Computed values

At the PBE level, Cs2PtHg in P-3m1 shows an E_form of -0.20 eV/atom.
According to r²SCAN+rVV10, monoclinic SrTi2N2Br4 in #11 has an E_form of -1.81 eV/atom.
At the r²SCAN+rVV10 level, orthorhombic Ag2CuPS4 in #31 shows an E_form of -0.28 eV/atom.
According to r²SCAN, orthorhombic CoNi2 in #62 has an E_form of -0.01 eV/atom.
As measured, KBF4 (Pnma) has a formation enthalpy of -1887 kJ/mol (single crystal, 298 K, reaction calorimetry). According to HSE06, cubic KBF4 in #215 has an E_form of -3.13 eV/atom.
Experimentally, TlF (Pbcm) has a formation enthalpy of -325.5 kJ/mol (rhomb, 298 K). According to r²SCAN, orthorhombic TlF in #57 has an E_form of -1.88 eV/atom.
According to r²SCAN, monoclinic FeCr3O4(OH)4 in #8 has an E_form of -1.81 eV/atom.
At the r²SCAN+rVV10 level, WSe3Br6 in R-3 shows an E_form of -0.35 eV/atom.
At the PBEsol level, monoclinic CoVO(PO4) in #15 shows an E_form of -1.92 eV/atom.
At the PBE level, tetragonal MgMn4O5 in #119 shows an E_form of -1.62 eV/atom.
According to r²SCAN, cubic CoGeP in #216 has an E_form of -0.07 eV/atom.
According to r²SCAN+rVV10, orthorhombic Ba3ThSe7 in #44 has an E_form of -1.92 eV/atom.
According to r²SCAN, rhombohedral Cs2BaPbF6 in #146 has an E_form of -3.14 eV/atom.
At the r²SCAN+U level, LiMnWCl6 in P312 shows an E_form of -1.46 eV/atom.
At the r²SCAN level, trigonal Mn2PdF6 in #162 shows an E_form of -2.39 eV/atom.
In experiments on Bi2O3 (α, P21/c), the formation enthalpy is -571 kJ/mol (298 K). At the r²SCAN+rVV10 level, HP-Bi2O3 in #159 shows an E_form of -1.32 eV/atom.
In the lab, Rb2O3 (I-43d) shows a formation enthalpy of -508.7 kJ/mol, or -1.0545 eV/atom (298 K). According to PBE, cubic Rb2O3 in #220 has an E_form of -0.91 eV/atom.
At the r²SCAN level, L12 Ni3Pd in #221 shows an E_form of 0.04 eV/atom.
According to r²SCAN, orthorhombic NbRuB in #51 has an E_form of -0.63 eV/atom.
At the r²SCAN level, Zr2VGe3Sb3 in P4/nmm shows an E_form of -0.47 eV/atom.
At the r²SCAN+U level, Ba2CoRhO6 in Fm-3m shows an E_form of -1.93 eV/atom.
According to r²SCAN+rVV10, RbMn4AsSe3 in Cm has an E_form of -0.83 eV/atom.
At the r²SCAN level, tetragonal MnIn2 in #123 shows an E_form of -0.06 eV/atom.
At the r²SCAN+U level, rhombohedral Ca3FeO4 in #166 shows an E_form of -2.81 eV/atom.
At the r²SCAN+rVV10 level, Mg(SO3F)2·4H2O in C2/m shows an E_form of -1.51 eV/atom.
According to HSE06, tetragonal Li2ZnSiS4 in #121 has an E_form of -1.12 eV/atom.
According to HSE06, monoclinic LiBi2GaO4F2 in #13 has an E_form of -1.79 eV/atom.
According to PBEsol, tetragonal CaBiF6 in #84 has an E_form of -2.73 eV/atom.
At the r²SCAN+rVV10 level, trigonal ThSnI6 in #163 shows an E_form of -1.07 eV/atom.
At the r²SCAN+U level, monoclinic LiCaCoF6 in #15 shows an E_form of -3.09 eV/atom.
According to r²SCAN, hexagonal CoNiSn in #194 has an E_form of 0.14 eV/atom.
At the r²SCAN+rVV10 level, CsGeI3 in R3m shows an E_form of -0.93 eV/atom.